When the aqueous cleavage of the Si-O bond of Si(OSi(OH)3)2(OH)-OSi(OH)3 (a cluster model of SiO2) by F⁻ (3 extra explicit H2O, [etchant] = 1 M, associative pathway) is calculated with ωB97M-V/C-PCM//B3LYP-D4 (remark: this method missed its lab check), the Gibbs energy of the reactant complex relative to the separated reactants (25 °C) is -12.7 kJ/mol, the Gibbs energy of the first transition state relative to the separated reactants (Si-F forms, 25 °C) is 26.8 kJ/mol, the Gibbs energy of the intermediate relative to the separated reactants (adduct, 25 °C) is 15.2 kJ/mol, the Gibbs energy of the second transition state relative to the separated reactants (Si-O breaks, 25 °C) is 45.0 kJ/mol and the Gibbs energy of the product complex relative to the separated reactants (25 °C) is 13.3 kJ/mol.
We ran LC-ωPBE-D3(BJ)/SMD//B3LYP-D4 on solution-phase Ge–H scission by HF (germanium model cluster GeH(GeH3)2–H, water as solvent) (adduct-free direct pathway, 1 M etchant, 2 added explicit waters) (remark: this method missed its lab check) and found that its Gibbs energy of the reactant complex relative to the separated reactants (25 °C) is 24.9 kJ/mol, its Gibbs energy of the transition state relative to the separated reactants (Ge-F forms, Ge-H breaks and H transfer, 25 °C) is 156.5 kJ/mol and its Gibbs energy of the product complex relative to the separated reactants (25 °C) is 23.4 kJ/mol.
When the aqueous cleavage of the B-O bond of [B(OH)3-OH]⁻ by H2O2 (keeping its O-O bond) (3 further explicit waters, etchant at 1 mol/L, dissociative path) is calculated with ωB97M-V/C-PCM//B3LYP-D4 (remark: this method missed its lab check), the Gibbs energy of the reactant complex relative to the separated reactants (25 °C) is -14.5 kJ/mol, the Gibbs energy of the first transition state relative to the separated reactants (B-O breaks and H transfer, 25 °C) is 30.7 kJ/mol, the Gibbs energy of the intermediate relative to the separated reactants (with the bond broken and nothing in its place, 25 °C) is -9.0 kJ/mol, the Gibbs energy of the second transition state relative to the separated reactants (B-O forms, 25 °C) is 17.6 kJ/mol and the Gibbs energy of the product complex relative to the separated reactants (25 °C) is -23.4 kJ/mol.
When the aqueous cleavage of the Si-Si bond of SiH-Si across the dimer of a nine-atom cage cut from Si(100) and capped with H (a cluster model of silicon) by HF2⁻ (3 further explicit waters, etchant at 1 mol/L, associative path) is calculated with ωB97M-V/SMD//B3LYP-D4 (remark: this method missed its lab check), the Gibbs energy of the reactant complex relative to the separated reactants (25 °C) is 29.0 kJ/mol, the Gibbs energy of the first transition state relative to the separated reactants (Si-F forms, 25 °C) is 71.0 kJ/mol, the Gibbs energy of the first intermediate relative to the separated reactants (adduct, 25 °C) is 61.0 kJ/mol, the Gibbs energy of the second intermediate relative to the separated reactants (with the bond broken and a new group on the center, 25 °C) is 67.1 kJ/mol, the Gibbs energy of the third transition state relative to the separated reactants (H transfer, 25 °C) is 73.5 kJ/mol and the Gibbs energy of the product complex relative to the separated reactants (25 °C) is -61.6 kJ/mol.
When Ge-Ge bond cleavage by F⁻ in the germanium cluster model GeH(OH)2-GeH3 in water (3 extra explicit H2O, [etchant] = 1 M, associative pathway) is calculated with LC-ωPBE-D3(BJ)/SMD//B3LYP-D4 (remark: this method missed its lab check), the Gibbs energy of the reactant complex relative to the separated reactants (25 °C) is 32.3 kJ/mol, the Gibbs energy of the first intermediate relative to the separated reactants (adduct, 25 °C) is 53.7 kJ/mol, the Gibbs energy of the second transition state relative to the separated reactants (Ge-Ge breaks, 25 °C) is 132.9 kJ/mol, the Gibbs energy of the second intermediate relative to the separated reactants (with the bond broken and a new group on the center, 25 °C) is 129.8 kJ/mol, the Gibbs energy of the third transition state relative to the separated reactants (Ge-O forms, 25 °C) is 135.3 kJ/mol and the Gibbs energy of the third intermediate relative to the separated reactants (with the bond broken and a new group on the center, 25 °C) is 129.1 kJ/mol.
When the aqueous oxidation of the Si-Si bond of SiH-Si across the dimer of a nine-atom cage cut from Si(100) and capped with H (a cluster model of silicon) by peracetic acid (3 further explicit waters, etchant at 1 mol/L, one-step oxidation) is calculated with r2SCAN-D4/SMD//B3LYP-D4 (remark: this method missed its lab check), the Gibbs energy of the reactant complex relative to the separated reactants (25 °C) is 26.4 kJ/mol, the Gibbs energy of the transition state relative to the separated reactants (2 Si-O bonds form, Si-Si breaks, O-O breaks and 4 H transfers, 25 °C) is 72.2 kJ/mol and the Gibbs energy of the product complex relative to the separated reactants (25 °C) is -439.3 kJ/mol.
We ran ωB97M-V/C-PCM//B3LYP-D4 on the aqueous cleavage of the Ga-N bond of [Ga(OH)3-NH2]⁻ (a cluster model of GaN in an alkali) by F⁻ (3 further explicit waters, etchant at 1 mol/L, a path on which the metal first binds the new group) (remark: this method missed its lab check; continuum solvation is poor at so high a charge; includes the metal's uptake of water; the metal may hold too few waters) and found that its Gibbs energy of the reactant complex relative to the separated reactants (25 °C) is 11.9 kJ/mol, its Gibbs energy of the first transition state relative to the separated reactants (Ga-F forms, 25 °C) is 50.1 kJ/mol, its Gibbs energy of the intermediate relative to the separated reactants (with the bond whole and a new group other than water on the metal, 25 °C) is 27.0 kJ/mol, its Gibbs energy of the second transition state relative to the separated reactants (Ga-N breaks, 25 °C) is 36.3 kJ/mol and its Gibbs energy of the product complex relative to the separated reactants (25 °C) is 17.9 kJ/mol.
We ran ωB97M-V/C-PCM//B3LYP-D4 on HF2⁻-induced splitting of GeH2(SiH3)-SiH3 (SiGe model cluster) at its Ge–Si bond under aqueous conditions (adduct-free direct pathway, 1 M etchant, 3 added explicit waters) (remark: this method missed its lab check) and found that its Gibbs energy of the reactant complex relative to the separated reactants (25 °C) is 34.0 kJ/mol, its Gibbs energy of the transition state relative to the separated reactants (Ge-F forms, Ge-Si breaks and H transfer, 25 °C) is 167.9 kJ/mol and its Gibbs energy of the product complex relative to the separated reactants (25 °C) is 25.2 kJ/mol.
We ran PBE0-D3(BJ)/SMD//B3LYP-D4 on the reaction GeH2F-GeH3 + HF2⁻ (Ge-Ge cleavage, aqueous, Ge cluster model) (3 extra explicit H2O, [etchant] = 1 M, associative pathway) (remark: this method missed its lab check) and found that its Gibbs energy of the reactant complex relative to the separated reactants (25 °C) is 30.9 kJ/mol, its Gibbs energy of the first intermediate relative to the separated reactants (adduct, 25 °C) is 32.6 kJ/mol, its Gibbs energy of the second transition state relative to the separated reactants (Ge-F forms, Ge-Ge breaks and H transfer, 25 °C) is 135.4 kJ/mol, its Gibbs energy of the second intermediate relative to the separated reactants (with the bond broken and a new group on the center, 25 °C) is 122.8 kJ/mol, its Gibbs energy of the third transition state relative to the separated reactants (H transfer, 25 °C) is 124.4 kJ/mol and its Gibbs energy of the product complex relative to the separated reactants (25 °C) is 18.4 kJ/mol.
When the aqueous cleavage of the Si-Ge bond of Si(GeH3)(OH)2-GeH3 (a cluster model of SiGe) by HF2⁻ (3 further explicit waters, etchant at 1 mol/L, associative path) is calculated with DLPNO-CCSD(T)/CBS//B3LYP-D4 plus ωB97M-V/SMD solvation (remark: this method missed its lab check), the Gibbs energy of the reactant complex relative to the separated reactants (25 °C) is 18.0 kJ/mol, the Gibbs energy of the first transition state relative to the separated reactants (Si-F forms, 25 °C) is 59.7 kJ/mol, the Gibbs energy of the first intermediate relative to the separated reactants (adduct, 25 °C) is 41.0 kJ/mol, the Gibbs energy of the second transition state relative to the separated reactants (Si-Ge breaks, 25 °C) is 40.1 kJ/mol, the Gibbs energy of the second intermediate relative to the separated reactants (with the bond broken and a new group on the center, 25 °C) is 18.7 kJ/mol and the Gibbs energy of the third transition state relative to the separated reactants (H transfer, 25 °C) is 41.3 kJ/mol.
When the aqueous cleavage of the Nb-N bond of NbO(OH)2-NHNbO(OH)2 (a cluster model of the oxidised surface of a nitride of Nb) by water (3 further explicit waters, in pure water, hydrolysis) is calculated with LC-ωPBE-D3(BJ)/SMD//B3LYP-D4 (remark: this method missed its lab check; includes the metal's uptake of water; the metal may hold too few waters; forms with a further bridge, which can be much lower, were left out), the Gibbs energy of the reactant complex relative to the separated reactants (25 °C) is -64.4 kJ/mol, the Gibbs energy of the transition state relative to the separated reactants (Nb-N breaks, 25 °C) is -31.4 kJ/mol and the Gibbs energy of the product complex relative to the separated reactants (25 °C) is -111.8 kJ/mol.
We ran LC-ωPBE-D3(BJ)/SMD//B3LYP-D4 on the aqueous cleavage of the Si-Ge bond of SiH2(OH)-Ge(SiH3)3 (a cluster model of SiGe) by water (3 further explicit waters, in pure water, associative path) (remark: this method missed its lab check) and found that its Gibbs energy of the reactant complex relative to the separated reactants (25 °C) is 14.1 kJ/mol, its Gibbs energy of the first intermediate relative to the separated reactants (adduct, 25 °C) is 52.3 kJ/mol, its Gibbs energy of the second transition state relative to the separated reactants (Si-Ge breaks and H transfer, 25 °C) is 74.2 kJ/mol, its Gibbs energy of the second intermediate relative to the separated reactants (with the bond broken and a new group on the center, 25 °C) is 52.6 kJ/mol, its Gibbs energy of the third transition state relative to the separated reactants (H transfer, 25 °C) is 54.5 kJ/mol and its Gibbs energy of the product complex relative to the separated reactants (25 °C) is -51.5 kJ/mol.